First-principles data

| Formula | Functional | Remark | Result |
|---|---|---|---|
| non-crystalline Sb$_{39}$Ag$_{5}$Se$_{56}$ | r²SCAN | a learned potential made the glass | static dielectric constant 24.6 |
| non-crystalline Si$_{40}$C$_{40}$N$_{20}$ (ρ = 2.852 g/cm³) | r²SCAN | a learned potential made the glass | static dielectric constant 11.2 |
| non-crystalline Si$_{20}$Ge$_{14}$Se$_{50}$S$_{16}$ | r2SCAN with HSE06's shift | a learned potential made the glass; this method failed a lab check: Tauc gap, between like materials | calculated Tauc gap 2.07 eV |
| non-crystalline In$_{20}$Ge$_{20}$Se$_{60}$ | r2SCAN+rVV10 | a learned potential made the glass | density 5.021 g/cm³; Young's modulus 27.2 GPa; mean coordination 3.20; mean bond length 2.571 Å; formation energy -0.375 eV/atom |
| non-crystalline Sb$_{26}$Ge$_{15}$Se$_{50}$Te$_{9}$ | r²SCAN | a learned potential made the glass | static dielectric constant 19.2 |
| non-crystalline 54Ta$_{2}$O$_{5}$-30La$_{2}$O$_{3}$-16Nb$_{2}$O$_{5}$ (mol%) | r2SCAN+rVV10 | a learned potential made the glass | density 6.821 g/cm³; Young's modulus 81.4 GPa; mean coordination of the cations 6.27; mean bond length 2.169 Å; formation energy -3.25 eV/atom |
| non-crystalline Sb$_{39}$Ge$_{7}$Te$_{54}$ | r2SCAN with HSE06's shift | a learned potential made the glass; this method failed a lab check: Tauc gap, between like materials | calculated Tauc gap 0.666 eV |
| non-crystalline 90TiO$_{2}$-10PbO (mol%) | r2SCAN+rVV10 | a learned potential made the glass | density 4.600 g/cm³; Young's modulus 116 GPa; mean coordination of the cations 5.83; mean bond length 2.035 Å; formation energy -3.17 eV/atom |
| non-crystalline 75TiO$_{2}$-25PbO (mol%) | r²SCAN | a learned potential made the glass | static dielectric constant 31.9 |
| non-crystalline 70.1SiO$_{2}$-15.6Al$_{2}$O$_{3}$-14.3La$_{2}$O$_{3}$ (mol%) | a learned potential | - | density 3.335 g/cm³; number density 69.11 atoms/nm³; mean coordination of the cations 4.695 |
| non-crystalline Si$_{38}$C$_{27}$H$_{35}$ (ρ = 2.361 g/cm³) | r2SCAN+rVV10 | a learned potential made the glass | Young's modulus 152 GPa; mean bond length 1.956 Å; formation energy 0.0768 eV/atom; pressure 3.2 GPa |
| non-crystalline 68.3SiO$_{2}$-22La$_{2}$O$_{3}$-9.8TiO$_{2}$ (mol%) | r2SCAN with HSE06's shift | a learned potential made the glass | calculated Tauc gap 5.05 eV; refractive index at 633 nm 1.780 |
| amorphous Ge44As20Sb6Se30 | r2SCAN+rVV10 | a learned potential made the glass | density 4.983 g/cm³; Young's modulus 39.6 GPa; mean coordination 3.15; mean bond length 2.494 Å; formation energy -0.0160 eV/atom |
| non-crystalline Ge$_{29}$Se$_{45.4}$Te$_{25.6}$ | a learned potential | - | density 4.452 g/cm³; number density 29.94 atoms/nm³; mean coordination 2.603 |
| non-crystalline Hf0.81Lu0.19O0.76N0.76 | r²SCAN | a learned potential made the glass | static dielectric constant 21.5 |
| non-crystalline Ge$_{8}$Se$_{59}$Te$_{33}$ | r2SCAN with HSE06's shift | a learned potential made the glass | refractive index at 1550 nm 3.408 |